Compound  Case  Functional  Shortest Zr–O bond length [angstrom]  max. Zr-O bond distance [angstrom]  Zr(surface)-O(adsorbate) bond distance [angstrom]
bare (1̄11) surface of monoclinic ZrO₂  surface Zr atom (bonded to 6 O, and to O of the adsorbate; 0.8 Å below the adsorbate-free surface's top heavy atom) beside adsorbed atomic O, adsorbed at an areal density of 0.75/nm²  r²SCAN+rVV10  2.00  2.29  2.29